Calculated properties

formula	space group	system	theory	result
tetragonal Al$_3$CuRu$_2$	P4/mmm	-	SevenNet-l3i5 (machine-learned potential)	min. optical phonon freq. at Γ (imag. as negative) 89.90 cm^-1
trigonal Mg$_2$CaSb$_2$	P-3m1	at 6 gigapascals	DFT-LDA	min. optical phonon freq. at Γ (imag. as negative) 91.19 cm^-1
tetragonal Zr$_4$CN$_3$	I4/mmm	-	GGA-PBEsol	min. optical phonon freq. at Γ (imag. as negative) 158.7 cm^-1; basal-plane resistivity due to electron-phonon scattering at room temperature 11.51 μΩ·cm; c-axis ρ$_e$-ph at room temperature 19.24 μΩ·cm; electron-phonon mass enhancement parameter λ 0.532; electron mean free path at room temperature 7.516 nm
tetragonal NbLuSi	P4/nmm	constrained to the YNbSi lattice	GGA-PBEsol	min. optical phonon freq. at Γ (imag. as negative) 88.65 cm^-1
trigonal BaSi2	P-3m1	+3.6% shear strain between [0001] and [1-100]	r²SCAN	min. optical phonon freq. at Γ (imag. as negative) 123.0 cm^-1; electron-phonon mass enhancement parameter λ 0.353; electron mean free path at room temperature 8.979 nm
orthorhombic Cd$_3$MgO$_4$	Pmmm	-	MACE-MPA-0 (machine-learned potential)	min. optical phonon freq. at Γ (imag. as negative) 28.48 cm^-1
ScSi2	P6/mmm	-	PBEsol+U	min. optical phonon freq. at Γ (imag. as negative) 136.5 cm^-1
rock-salt hafnium carbide	-	(111) plane strained biaxially by +3%, remaining dimensions unchanged	PET-OMAD-S (machine-learned potential)	min. optical phonon freq. at Γ (imag. as negative) 341.9 cm^-1
tetragonal Ga$_3$MgBa	I-4m2	-	GGA-PBEsol	min. optical phonon freq. at Γ (imag. as negative) 79.55 cm^-1
tetragonal Ru$_2$LaSi$_2$N	I4/mmm	uniaxially strained by +3% along [110], zero transverse strain	GGA-PBEsol	min. optical phonon freq. at Γ (imag. as negative) 39.10 cm^-1
trigonal B$_4$N$_2$PAs	P3m1	at 3 gigapascals	r²SCAN	min. optical phonon freq. at Γ (imag. as negative) 135.0 cm^-1
tetragonal HgZr$_5$	P4/mmm	-	GGA-PBEsol	min. optical phonon freq. at Γ (imag. as negative) 51.96 cm^-1
monoclinic Al$_2$Ga$_2$P$_3$Sb	C2	-	DFT-LDA	min. optical phonon freq. at Γ (imag. as negative) 91.68 cm^-1
monoclinic La$_6$As$_2$SbBi$_3$	C2/m	at 3 gigapascals	GGA-PBEsol	min. optical phonon freq. at Γ (imag. as negative) 44.24 cm^-1
TlNbOBr4	C2	at 1 GPa	rVV10	min. optical phonon freq. at Γ (imag. as negative) 30.93 cm^-1
Bi2OS2	P4/nmm	+3% biaxial strain in the (110) plane	r²SCAN+D3(BJ)	min. optical phonon freq. at Γ (imag. as negative) -103.3 cm^-1